Computed values

[DFT (PBEsol)] Li2FeAlO4 (space group Pmn21), N_{O} (site 2 of 3), 1 in 16: total spin magnetic moment of the cell = 19 Bohr magnetons, maximum local spin moment = 3.888 Bohr magnetons
[DFT-LDA] Rb2P3 (space group Fmmm), V_{P}⁰ (site 1 of 2), 30-atom cell: total spin magnetic moment of the cell = 0.989 Bohr magnetons, maximum local spin moment = 0.238 Bohr magnetons
[optB88-vdW] thortveitite-type Sc2Ge2O7 (space group C2/m), Re substituting for Ge, 1 in 6: total spin magnetic moment of the cell = 1 Bohr magnetons, maximum local spin moment = 0.698 Bohr magnetons
[optB88-vdW] YHBrI (space group R3m), neutral H vacancy, 28-atom cell: total spin magnetic moment of the cell = 1 Bohr magnetons, maximum local spin moment = 0.247 Bohr magnetons
[r2SCAN meta-GGA] Fe2Pt9Zn (space group P4/mmm), Pt_{Zn}⁰, 48-atom cell (remark: doubtful): total spin magnetic moment of the cell = 38.19 Bohr magnetons
[r2SCAN meta-GGA] Ba2NiTe4O10Cl2 (space group P-1), As_{O} (site 5 of 5), 1 in 20: total spin magnetic moment of the cell = 3 Bohr magnetons, maximum local spin moment = 1.645 Bohr magnetons
[DFT (PBEsol)] CsGdTe4 (space group P4/nbm), V_{Gd}⁰, 24-atom cell (remark: doubtful): total spin magnetic moment of the cell = 20.89 Bohr magnetons, maximum local spin moment = 6.984 Bohr magnetons
[DFT-LDA] PdCuGaO4 (space group Imma), Ga_{Cu}⁰, 28-atom cell (remark: doubtful): total spin magnetic moment of the cell = 0.153 Bohr magnetons, maximum local spin moment = 0.021 Bohr magnetons
[MS-PBEl] Sc2ZnO4 (space group R3m), N_{O} (site 2 of 4), 1 in 16: total spin magnetic moment of the cell = 0.999 Bohr magnetons, maximum local spin moment = 0.514 Bohr magnetons
[PBEsol+SOC] ScGaAlN3 (space group Cmc21), V_{Sc}⁰, 24-atom cell: total spin magnetic moment of the cell = 2.96 Bohr magnetons, maximum local spin moment = 0.705 Bohr magnetons, maximum on-site orbital magnetic moment (absolute value) = 0.001 Bohr magnetons
[r2SCAN+rVV10] Ca3VN3 (space group Cmcm), Co_{V}, 1 in 4: total spin magnetic moment of the cell = 4 Bohr magnetons, maximum local spin moment = 2.416 Bohr magnetons
[AM05] Ba3W2O9 (space group R-3c), Mg_{W}, 1 in 4: total spin magnetic moment of the cell = 4 Bohr magnetons, maximum local spin moment = 0.624 Bohr magnetons
[DFT (PBEsol)] monoclinic InVO4 (space group C2/m), Cu_{In} (site 1 of 2), 1 in 4: total spin magnetic moment of the cell = 2 Bohr magnetons, maximum local spin moment = 0.880 Bohr magnetons
[r2SCAN+rVV10] Sr3CoPtO6 (space group R-3c), Al_{Pt}, 1 in 4: total spin magnetic moment of the cell = 13 Bohr magnetons, maximum local spin moment = 2.722 Bohr magnetons
[vdW-DF-cx] Sr3V2AsO7 (space group Cm), middle pair: total spin magnetic moment of the cell = 2 Bohr magnetons, maximum local spin moment = 0.877 Bohr magnetons
[r2SCAN+rVV10] AgC6F5 (space group Cmcm), B substituting for C (site 1 of 4), 8.33% B: total spin magnetic moment of the cell = 1 Bohr magnetons, maximum local spin moment = 0.137 Bohr magnetons
[r2SCAN meta-GGA] Y4Sc3InN8 (space group P2/m), neutral Sc vacancy (site 1 of 2), 32-atom cell: total spin magnetic moment of the cell = 2.955 Bohr magnetons, maximum local spin moment = 0.387 Bohr magnetons
[HSE06 hybrid DFT] corundum-type V2O3 (space group R-3c), Mn substituting for V, 1 in 16: total spin magnetic moment of the cell = 34 Bohr magnetons, maximum local spin moment = 4.123 Bohr magnetons
[DFT (PBEsol)] Rb2TeO4 (space group I4/mmm), neutral F interstitial, 35-atom cell: total spin magnetic moment of the cell = 1 Bohr magnetons, maximum local spin moment = 0.129 Bohr magnetons
[rMS-RPBEl] chalcopyrite CuBSe2, Cl_{Se}, 1 in 16 (remark: doubtful): total spin magnetic moment of the cell = 0.333 Bohr magnetons, maximum local spin moment = 0.051 Bohr magnetons
[r2SCAN meta-GGA] FeAsO4 (space group C2), As_{Fe}⁰, 24-atom cell: total spin magnetic moment of the cell = 5 Bohr magnetons, maximum local spin moment = 3.890 Bohr magnetons
[LAK] tetragonal zircon BiVO4 (space group I41/amd), Co_{Bi}, 25% Co: total spin magnetic moment of the cell = 4 Bohr magnetons, maximum local spin moment = 3.027 Bohr magnetons
[HSE06 hybrid DFT] lacunar spinel Mo4GaS8 (space group F-43m), W_{Mo}, 25% W: total spin magnetic moment of the cell = 1 Bohr magnetons, maximum local spin moment = 0.219 Bohr magnetons
[r2SCAN+D3(BJ)-ATM] wurtz-stannite Ag2CdSiS4, vanadium substitutional on silver, 1 in 8: total spin magnetic moment of the cell = 3.926 Bohr magnetons, maximum local spin moment = 2.744 Bohr magnetons